DFT results

reaction Ru(chd)(CO)3* + O* → Ru(CO)3* + cyclo[CH(O)CH2CH2CHCHCH]* on Ru(10-15), chd: 1,3-cyclohexadiene by RPBE//rev-vdW-DF2 (remark: the barrier may be far too high, as the path may not begin at the reactant's lowest pose; only an estimate, as no saddle converged) -> activation energy Ea (reference: reactants adsorbed separately) 3.26 eV
β-silicon nitride, magnesium–silicon defect pair (Mg_Si–Si_N), charge 0, spin 1/2, on the N site with 3 Si at a mean 1.73 Å, about Cs symmetry, nucleus: Si with 3 N at 1.74 to 1.77 Å and 1 Mg at 2.45 Å, 3.11 Å from the atom with the most spin by PBEsol on HSE06 geometries (remark: the isotropic part lacks core polarization) -> Si-29 contact hyperfine constant -502 MHz, ²⁹Si anisotropic hyperfine parameter b (with A∥ = a + 2b) -31.0 MHz
Cu₂LaSi₂ in I4/mmm, monocrystalline with (101) top facet, current flow along [010], zero surface specularity by r2SCAN + a Boltzmann size-effect model (remark: not checked against measurements; its bulk resistivity comes from a calculation that missed its lab check) -> electrical resistivity at T = 295 K for a square cross-section interconnect line with 5 nm width 49.0 uOhm cm, electrical resistivity at T = 295 K for a square cross-section interconnect line with 10 nm width 30.8 uOhm cm, electrical resistivity at T = 295 K for a square cross-section interconnect line with 20 nm width 21.6 uOhm cm
Si–N bond-breaking reaction of the SiCN model cluster Si(CH₂SiH₃)(OH)₂-NHSiH₃ with HF and H₃PO₄ in water, 3 additional explicit water molecules, 1 M preassociated etchant, associative pathway by ωB97M-V/SMD//B3LYP-D4 (remark: this method missed its lab check; the change with temperature is unreliable; ωB97M-V's Si-N barriers are far below those from measured etch rates) -> effective activation Gibbs energy at 80 °C (maximum rise above the lowest preceding minimum, reactants included) 56.4 kJ/mol, log10 of the Eyring rate constant per bond (s⁻¹) at 80 °C and 1 M preassociated etchant 4.5, effective activation Gibbs energy at 160 °C (maximum rise above the lowest preceding minimum, reactants included) 74.6 kJ/mol, log10 of the Eyring rate constant per bond (s⁻¹) at 160 °C and 1 M preassociated etchant 4.0
m-zirconium oxide, carbon–gallium defect pair (C_O–Ga_Zr), charge +1, at a 3-fold site of O, C1 symmetry, local vibrational mode: the highest of 2 by r2SCAN meta-GGA (remark: its lab check passed, but had no case like this; the structure may be metastable in r2SCAN) -> harm. freq. 1013 1/cm, ω_harm (¹²C → ¹³C at the defect's C) 987 1/cm
hydrogen interstitial (H_i) in a-In-Ga-Sn-O with In:Ga:Sn = 1:1:1, average over sites by HSE06 hybrid DFT (remark: a learned potential made the glass; not checked against measurements) -> lowest single-step proton hopping barrier between O atoms, charge state +1 0.80 eV
hafnon (hafnium orthosilicate), silicon–titanium defect pair (Si_Hf–Ti_Hf), most stable geometry for each charge state by HSE06 hybrid DFT (remark: it may have changed its form; not checked against measurements) -> change in defect formation energy at -1.5% volumetric strain under hydrostatic deformation, charge state 0 -357 meV, change in defect formation energy at -2% biaxial strain in the (001) plane for charge state 0 -1218 meV
bare anatase TiO₂(101) surface, ligand transfer O* + MoF6 → O-MoF5* + F*, which hands F to a top Ti atom (originally bonded to 5 O), 1.55 nm² slab cell by r2SCAN+rVV10 (remark: not checked against measurements; a barrierless path may exist; a lower path may exist) -> activation barrier relative to the adsorbed state 0.27 eV, TS energy relative to separated reactants -0.32 eV, activation barrier in the reverse direction 1.81 eV, overall energy barrier (largest energy rise from any state to any later state) 0.27 eV
gas-phase ligand exchange between GaF₃ and Ga(CH₃)₃ to form Ga(CH₃)F₂ and Ga(CH₃)₂F by ωB97X-D3(BJ) -> distance between the newly bonded Ga and C atoms in the first product 1.93 angstrom, Mayer bond order of the new Ga-C bond in the first product 1.11, q_Hirshfeld(Ga) in product 1 0.69 e, Ga–F internuclear separation for the new bond in the second-listed product 1.78 angstrom, MBO(Ga–F) for the new bond in the second product 0.93, Hirshfeld atomic charge of Ga in the second reaction product 0.59 e
amorphous La₂Si₂O₇ network, reaction Si-O + HBr → Si-Br + H-O of one molecule with one Si-O bond, for one 1.66 Å Si–O bond chosen for its low-energy transition state, attacked Si coordinated by 4 O, leaving O by 2 Si, Si–O–Si angle 123° by rev-vdW-DF2 on r2SCAN+rVV10 geometries (remark: not checked against measurements; a learned potential made the glass; other bonds change too; the search is unsure in glasses with a metal; the molecule is no longer intact at the start) -> reactant complex energy with respect to the isolated molecule and the empty glass 0.91 eV
OH/H-terminated GaAs(110) (one OH on each surface Ga, one H on each surface As), band of the symmetric Mo-O stretch of O bonded to Mo (one mode per cell) at the reacting site after the step O-H* + MoO2Cl2 → O-MoO2Cl* + HCl, 1.4 nm² per periodic cell by rev-vdW-DF2 (remark: the product may have lower forms) -> average length of the bonds undergoing the stretching vibration 1.716 angstrom
cristobalite-like GeSe2 in I-42d, Pt on Ge's site by DD-RSH-CAM (remark: spin-orbit coupling matters here, and is left out; less sure for a partly filled d or f shell; a lower state may be missing) -> (+/0) level relative to the valence band maximum 0.31 eV, (+/0) level's depth below the conduction band minimum 2.54 eV, (0/-) level relative to the valence band maximum 1.13 eV, (0/-) level's depth below the conduction band minimum 1.72 eV
reaction CHCHCHC* + O* → CCHCHC* + OH* on the Rh(100) surface by rev-vdW-DF2 (remark: this method missed its lab check) -> activation energy Ea (reference: reactants adsorbed separately) 0.85 eV
cubic zinc-blende GaN with 37.5% of the cations substituted by Zn and 12.5% by W, fully relaxed Ga₂₄Zn₁₈W₆N₄₈ supercell, one special quasi-random structure by HSE06 on r2SCAN+rVV10 geometries (remark: not checked against measurements) -> VBM relative to wurtzite, aligned at the anions -0.51 eV, conduction band minimum relative to that of the wurtzite phase, anion-aligned 0.57 eV
TMS-functionalized α-cristobalite SiO₂(101) with 2.4 O-TMS and 2.4 OH per nm², F atom (bonded to Ti; one of 4 alike) of intact adsorbed TiF4, adsorbed at an areal density of 0.61/nm² by HSE06 ΔSCF on r2SCAN+rVV10 geometries (remark: its lab check passed, but had no case like this; one of several forms of this termination) -> F 1s binding energy (referenced to the vacuum level of the adsorbate-free surface, calibrated to one measured line) 690.52 eV
amorphous In-Ga oxide (In:Ga = 2:1), O atom (bonded to 4 In at 2.14 to 2.25 Å), defect-free, quenched sample 6 by HSE06 on r2SCAN geometries (remark: such values missed their lab check; a learned potential made the glass; the sign means little, as η is near 1) -> ¹⁷O NMR quadrupolar coupling parameter C_Q 2.05 MHz
one additional Cl atom incorporated in an amorphous Ti₄₂C₁₇N₄₁ matrix, in a single cell, at the maximum saddle of the easiest endless path, nearby C 1.89, Ti 2.39, Ti 2.48, Ti 2.63, Ti 2.98, Ti 3.04 Å, excluding zero-point vibrations by RPBE on rescaled r2SCAN geometries (remark: not checked against measurements; the glass itself settled at a saddle, which makes this unsure; for H in metallic glasses such barriers are mostly above the measured ones; a learned potential made the glass) -> activation energy Qp for permeation from gaseous Cl₂ on a per-atom basis 3.56 eV, activation energy for diffusion 4.44 eV
amorphous Hf₂Si₂O₅N₂ network, reaction Si-O + NH3 → Si-NH2 + H-O of one molecule with one Si-O bond, one representative 1.59 Å Si–O bond in a 129° Si–O–Hf linkage, with 4 O ligands on the attacked Si and 1 Si and 1 Hf on the leaving O by r2SCAN+rVV10 (remark: a learned potential made the glass; other bonds change too) -> zero-point shift in the energy of the molecular precursor state at the bond (free gas and empty glass as reference) 0.21 eV, zero-point energy correction to the reaction energy (relative to the free gas and the empty glass) 0.15 eV
Mo(110), with half a layer of O in threefold hollows (2×1), one impact of a neutral 35 eV Ar atom, incident along the normal, aimed at a point 0.1 Å from the middle of the widest gap between the top atoms, on a line that passes 1.57 Å from Mo 0.1 Å below the top and 1.60 Å from Mo 0.1 Å below the top, slab at 0 K, depths below the host's highest atom, negative above it by r2SCAN molecular dynamics (remark: one trajectory, not a mean) -> projectile depth in the 1 fs snapshot -3.84 angstrom, projectile depth in the 6 fs snapshot -3.19 angstrom, projectile depth in the 11 fs snapshot -2.54 angstrom, projectile depth in the 16 fs snapshot -1.89 angstrom, projectile depth in the 21.1 fs snapshot -1.27 angstrom, projectile depth in the 27.8 fs snapshot -0.58 angstrom
breaking of the Si-Sn bond in a cluster model of SiGeSn, SiH₂(OH)-SnH₃, on reaction with HF₂⁻ in the aqueous phase, 3 extra explicit H2O, [etchant] = 1 M, associative pathway by PBE0-D3(BJ)/SMD//B3LYP-D4 (remark: this method missed its lab check; in ωB97M-V/SMD it lies below a neighboring minimum, so is no barrier from that side) -> G_rel(TS2) at 25 °C (Si–Sn bond rupture, isolated reactants = 0) 27.6 kJ/mol, G(TS4) − G(separated reactants) for H transfer at 25 °C -5.7 kJ/mol
Ga vacancy near the interface of an Al₂O₃ layer on an In₀.₅Ga₀.₅As(110) substrate, interface 1, upper (110) surface of In₀.₅Ga₀.₅As adjoining Al₂O₃: site 1.0 Å within In₀.₅Ga₀.₅As, bonded to 3 As + 1 O by TASK (remark: one site in one model; shallow levels aren't counted; the defect moves or rebonds away from this site; includes a wider rearrangement of the stack) -> q(EF = E_VBM), In₀.₅Ga₀.₅As 1 e, favored charge state under n-type-limit conditions, EF = EC of In₀.₅Ga₀.₅As -1 e
HfO₂/SiO₂ on s-Si₀.₅Ge₀.₅(001) (pseudomorphic to Si), mean line of the regular O atoms inside the amorphous HfO2 in a stack by r2SCAN ΔSCF on HSE06 geometries (remark: one small model of the interface; the alloy is an ordered stand-in; includes this model's interface dipole) -> O 1s line position on the binding-energy scale (Si₀.₅Ge₀.₅ VBM at zero, calibrated to one measured line) 531.35 eV
a shorted capacitor of polar (Pca21) Hf0.5Zr0.5O2 (001) between Ta-ended TaN(111) electrodes, 8 cation planes thick, ordered alloy, rock-salt TaN strained to fit the film, abrupt single-domain model, polarization counted from cubic fluorite, with 1/2 O added for each outermost cation at its top interface by r2SCAN+rVV10 (remark: not checked against measurements; an electrode reconstructed) -> polarisation-induced change in mean electron barrier Δφn (both interfaces, up state minus down state) -0.19 eV, energy asymmetry between the polar states, E(Pup) − E(P_down) 0.35 J/m², top-electrode voltage at which both polarization states are equally stable (to first order) -0.28 V
reaction Cu(P(CH3)3)(acac)* → Cu(acac)* + P(CH3)3* on Al-terminated θ-CuAl2(001) precovered with 5.5 C2H5 per nm², 1.83 nm² cell, acac: acetylacetonate by RPBE//rev-vdW-DF2 (remark: the surface itself rearranges; the layer rearranges into a higher form than its reference, and a lower one may exist; a lower path, on which other bonds change too, may exist; any barrier to entering the layer is left out) -> apparent activation barrier, referenced to the gas-phase reactant 3.57 eV
amorphous Ga-Zn mixed oxide with a molar Ga-to-Zn ratio of 1:5, Zn atom (neighbours O at 1.92, 1.97 and 2.07 Å; H at 1.61 Å; nearest metal Zn at 2.76 Å; 1.61 Å from the defect) at interstitial H (charge -1; as H on metal; nearest metals Zn at 1.6 Å, Zn at 1.7 Å, Zn at 2.7 Å, Zn at 2.9 Å and Zn at 3.0 Å) by HSE06 ΔSCF on r2SCAN geometries (remark: not checked against measurements; a learned potential made the glass; usually not the lowest form at this charge; includes a lasting rearrangement of the glass; without the cell's charged background, about 0.2 eV higher per unit of positive charge) -> EB(Zn 2p) − ⟨EB(Zn 2p, defect-free film)⟩ 0.38 eV
bare zinc-blende ZnS(110), recoil ejection of Zn from the surface, single recoil event of 7.413 eV, Zn knocked outward at 0° to the surface normal, starting 0.56 Å below the highest atom, 3 Zn-S bonds to the substrate, 1.22 nm² supercell at 0 K by r2SCAN molecular dynamics -> potential energy change at 12.76 fs 0.56 eV, potential energy change at 23.02 fs 1.33 eV, potential energy change at 36.45 fs 2.52 eV, potential energy change at 49.23 fs 3.58 eV, potential energy change at 67.81 fs 4.79 eV, potential energy change at 91.54 fs 5.71 eV
6-cation-layer free-standing (001) slab of α-PbO₂-structured GeO₂ (Pbcn), indices based on a 4.3 × 5.3 × 4.8 Å unit cell, 2×1 supercell, coverage of 2 HF per 46 Å² on each side by r2SCAN+rVV10 (remark: not checked against measurements) -> surface energy per unit area (mean of both faces, relative to the crystal and free HF at 0 K) 0.48 J/m², energy relative to bulk rutile (P42/mnm) and isolated HF at 0 K 214.8 meV per cation, excess energy of the underlying bulk polymorph over bulk rutile (P42/mnm) 99.7 meV per cation, binding energy per adsorbed HF relative to the pristine film (negative for favorable binding) -1.777 eV
Mo5Si3 in I4/mcm, W5Si3-type structure, in shear on (110) along [1-11], other stresses relaxed by r2SCAN meta-GGA -> small-strain shear modulus 135 GPa
bare W(100), one impact of a neutral 25 eV He atom, incident along the normal, on a line that passes 1.21 Å from W at the top and 1.58 Å from W at the top, slab at 0 K by r2SCAN molecular dynamics (remark: one trajectory, not a mean) -> closest approach d_min of the incident particle to any W atom 1.09 angstrom, peak recoil kinetic energy of any single W atom in the slab 1.94 eV
diamond-cubic germanium, substitutional manganese dopant (Mn_Ge), neutral charge state, spin moment 3 μB, defect density 1×10²⁰ cm⁻³ by HSE06 (partly with r2SCAN force constants) + T-matrix and Boltzmann transport (remark: the same calculation in r2SCAN missed its lab check; leaves out scattering by the defect's spin or reorientation; from a small supercell, whose images affect the defect strongly) -> mode-averaged phonon scattering rate at 0.5 THz due solely to defect-induced mass disorder 0.00062 ns⁻¹, mode-averaged phonon scattering rate at 1 THz due solely to defect-induced mass disorder 0.011 ns⁻¹, mode-averaged phonon scattering rate at 1.5 THz due solely to defect-induced mass disorder 0.070 ns⁻¹, mode-averaged phonon scattering rate at 2 THz due solely to defect-induced mass disorder 0.52 ns⁻¹, mode-averaged phonon scattering rate at 3 THz due solely to defect-induced mass disorder 2.4 ns⁻¹, mode-averaged phonon scattering rate at 4 THz due solely to defect-induced mass disorder 1.8 ns⁻¹
ruthenium monosilicide in Pm3̄m, interstitial beryllium diffusion by r2SCAN meta-GGA -> Q_Bader(Be), lowest-energy state 1.39 e, magnetic moment of Be in the lowest-energy state 0 μB, ground-state relaxation volume 13.2 Å³, shortest Be-Si distance in the lowest-energy state 1.93 angstrom, shortest Be-Ru distance in the lowest-energy state 2.15 angstrom
silicon carbodiimide nitride in Aea2, lead dopant on a carbon site (Pb_C) by HSE06 hybrid DFT (remark: spin-orbit coupling matters here, and is left out; the host's gap may be too narrow) -> (+/0) level relative to the valence band maximum 1.11 eV, (+/0) level's depth below the conduction band minimum 4.67 eV, (0/-) level relative to the valence band maximum 2.64 eV, (0/-) level's depth below the conduction band minimum 3.15 eV, (-/2-) level relative to the valence band maximum 3.22 eV, (-/2-) level's depth below the conduction band minimum 2.56 eV